DFT results

We ran r²SCAN on the (11-20) rhombohedral intermetallic PdZnAl4 surface (space group R-3m) (8.3 Å film) and found that its E_vac − EF is 4.49 eV. We ran GGA-PBE on Cu3Sn (space group P63/mmc) and found that its formation energy from the elements is 0.01 eV/atom. Experimentally, Cu3Sn (orthorhombic Cu3Ti type, Pmmn) has a formation enthalpy of -32.8 kJ/mol, or -0.085 eV/atom. We ran LDA on V_Sc^{×} in rhombohedral scandium zinc indium oxide ScZnInO4 (space group R3m) (28-atom cell) and found that its net magnetic moment of the simulation cell (spin only) is 3 μ_B and its maximum atom-resolved spin moment is 0.385 μ_B. When a (001) film of CoSi (about 9 Å thick, with Ru for the outermost Co) is calculated with GGA-PBEsol, the average DOS within approximately ±0.2 eV of the Fermi level is 0.506 states/eV per atom. We ran PBE+D3(BJ) on Al_Mg in tetragonal ordered Mg0.25Cd0.5Zn0.25Se (space group I-4) (1 in 4) (remark: doubtful: it includes the strain energy of another functional's geometry) and found that its substitution energy is 1.69 eV. We ran optB88-vdW on trigonal lutetium fluoride LuF3 (space group P-3c1) and found that its calculated electronic band gap is 7.87 eV. We ran GGA-PBE on trigonal Cd2AsCl (space group P3m1) and found that its formation energy from the elements is -0.40 eV/atom. We ran GGA-PBEsol on S_Br in monoclinic ordered ThNBr0.5Cl0.5 (space group P21/m) (1 in 4) and found that its net magnetic moment of the simulation cell (spin only) is 0.959 μ_B and its maximum atom-resolved spin moment is 0.152 μ_B.